Computed values

| Formula | Space group | System | Functional | Remark | Formation energy [eV] |
|---|---|---|---|---|---|
| Cd2Zn3STe4 | Cm | neutral H interstitial, 40-atom cell, from the pure elements | PET-OMAD-S (machine-learned potential) | - | 0.45 |
| hexagonal HfMoN2 | P-6m2, no. 187 | neutral N_Mo, relative to the pure elements, supercell of 32 atoms | r²SCAN | - | 0.62 |
| monoclinic Hf2Ti6C5 | Cm, no. 8 | neutral Ti_Hf (4-fold site), relative to the pure elements, supercell of 26 atoms | PET-OMat-S (machine-learned potential) | - | -0.04 |
| CaMo6Te6 | P-6 | neutral Te vacancy (site 2 of 2), 26-atom cell, from the pure elements | HSE | doubtful: it includes the strain energy of another functional's geometry | 2.66 |
| monoclinic ordered In0.375Ga0.125Al0.5As | Cm, no. 8 | neutral Ga_As (site 2 of 8), relative to the pure elements, supercell of 32 atoms | PET-OMat-S (machine-learned potential) | - | 2.15 |
| trigonal Mo3VS5Se3 | P3m1, no. 156 | neutral v_Mo (site 3 of 3), relative to the pure elements, supercell of 36 atoms | HSE06+D3(BJ) | doubtful: it includes the strain energy of another functional's geometry | 6.92 |
| monoclinic ScSeS | C2/m, no. 12 | neutral H_i, relative to the pure elements, supercell of 36 atoms | PET-OMat-S+D3(BJ) (machine-learned potential) | - | 0.66 |
| rhombohedral Hf2GaC | R3m, no. 160 | neutral Ga_C, relative to the pure elements, supercell of 28 atoms | r²SCAN | - | 4.64 |
| Cs2BaThS4 | P2/m | neutral S-on-Th antisite, 32-atom cell, from the pure elements | r2SCAN+D4 | - | 9.32 |
| Ru2PtAl3 | Cmmm | neutral N interstitial, 24-atom cell, from the pure elements | DFT-LDA | doubtful: it includes the strain energy of another functional's geometry | 0.82 |
| MgZnO2 | Pmc21 | neutral Mg vacancy, 32-atom cell, from the pure elements | GGA-PBEsol | - | 8.38 |
| monoclinic Ca3Sb2S4Te2 | C2/m, no. 12 | neutral V_Ca (site 1 of 2), relative to the pure elements, supercell of 33 atoms | vdW-DF-cx | doubtful: it includes the strain energy of another functional's geometry | 6.71 |
| tetragonal CaAgZnSi2 | I-4m2, no. 119 | neutral Ag_i, relative to the pure elements, supercell of 25 atoms | r2SCAN-L | doubtful: it includes the strain energy of another functional's geometry | 2.64 |
| hexagonal Ti6IrGe2 | P-62m, no. 189 | neutral V_Ge, relative to the pure elements, supercell of 27 atoms | PET-OMAD-S (machine-learned potential) | - | 3.53 |
| MgLaZn2In | I-4m2 | neutral La-on-In antisite, 25-atom cell, from the pure elements | rMS-RPBEl | doubtful: it includes the strain energy of another functional's geometry | 1.91 |
| tetragonal V5RhSi2 | P-4m2, no. 115 | neutral v_V (site 1 of 2), relative to the pure elements, supercell of 32 atoms | optB86b-vdW | doubtful: it includes the strain energy of another functional's geometry | 2.19 |
| orthorhombic VRuCoPt | Pmmm, no. 47 | neutral v_Pt, relative to the pure elements, supercell of 32 atoms | GGA-PBEsol | - | 3.53 |
| rhombohedral SrMg9Y2 | R-3m, no. 166 | neutral V_Y, relative to the pure elements, supercell of 48 atoms | HSE | doubtful: it includes the strain energy of another functional's geometry | 2.09 |
| triclinic ordered In0.1Al0.9Sb | P1, no. 1 | neutral In_Al (site 4 of 9), relative to the pure elements, supercell of 40 atoms | GGA-PBEsol | - | 0.14 |
| tetragonal Sc4TiAs5 | I4/m, no. 87 | neutral V_Sc, relative to the pure elements, supercell of 40 atoms | r²SCAN | - | 4.37 |
| Cs4Au2AsSb | Amm2 | neutral As-on-Sb antisite, 32-atom cell, from the pure elements | HSE | - | 0.15 |
| hexagonal HfAuAl | P6_3/mmc, no. 194 | neutral Au_i, relative to the pure elements, supercell of 36 atoms | GGA-PBEsol | doubtful: the cell's symmetry or starting geometry may have kept it from a lower structure | 3.12 |
| hexagonal ordered CaCuAs0.5Sb0.5 | P-6m2, no. 187 | neutral As_i, relative to the pure elements, supercell of 24 atoms | GGA-PBEsol | - | 1.44 |
| tetragonal BaCa2Ti2H14 | I4/mmm, no. 139 | neutral V_H (4-fold site), relative to the pure elements, supercell of 38 atoms | r2SCAN+rVV10 | - | 0.70 |
| monoclinic InGa4AlSb6 | Cm, no. 8 | neutral V_Sb (site 4 of 4), relative to the pure elements, supercell of 36 atoms | BLYP | doubtful: it includes the strain energy of another functional's geometry | 1.49 |
| ZrTi3Sb2P2 | P3m1 | neutral Ti-on-Sb antisite (next to 6 Ti), 32-atom cell, from the pure elements | GGA-PBEsol | - | 3.65 |
| CsTlO2 | R-3m | neutral Tl vacancy, 28-atom cell, from the pure elements | r²SCAN | - | 6.13 |
| In2AlAsSb2 | Pm | neutral Al-on-As antisite (next to 2 Al and 2 In), 24-atom cell, from the pure elements | r²SCAN | doubtful | 2.36 |
| tetragonal CaRh4P3 | P4/mmm, no. 123 | neutral V_Rh, relative to the pure elements, supercell of 32 atoms | SCAN+rVV10 | doubtful: it includes the strain energy of another functional's geometry | 1.85 |
| Mg2Cd4S3Se3 | P2/m | neutral Mg vacancy, 24-atom cell, from the pure elements | GGA-PBEsol | - | 3.93 |
| SrSbAsO6 | P312 | neutral As interstitial, 27-atom cell, from the pure elements | r2SCAN+rVV10 | - | 4.60 |
| orthorhombic Ta2Nb4As3P3 | Imm2, no. 44 | neutral V_Ta (next to 2 As and 4 P), relative to the pure elements, supercell of 48 atoms | MACE-MPA-0 (machine-learned potential) | - | 2.23 |